Calculated properties

With transition-state theory on r²SCAN+rVV10 (no better than guessing on published processes), we obtain for the initial uptake of tricarbonyl(trimethylenemethane)ruthenium after the inhibitor butylamine (100 Pa; a full layer wherever it stays) on TiN(100) (bare) vs. a-Si$_3$N$_4$ (NH$_2$: 4.3 nm⁻², NH: 4.3 nm⁻²) (at 10 Pa precursor) (remark: this method missed its lab check on sticking probabilities; first steps on ideal surfaces, not a film's selectivity; one patch of a glass that a learned potential made; the limits are for a further step that takes 1 s or no time; the slab has a lower form; this approach missed its lab check on selectivity; uptake on Si3N4 is rough; uptake on TiN(100) may be too low) a lower limit of log10 of the uptake rate on TiN(100) over that on Si3N4 (150 °C) of -36.8, a lower limit of log10 of the uptake rate on TiN(100) over that on Si3N4 (350 °C) of -25.6, a upper limit of log10 of the uptake rate on TiN(100) over that on Si3N4 (150 °C) of -32.8 and a upper limit of log10 of the uptake rate on TiN(100) over that on Si3N4 (350 °C) of -21.5.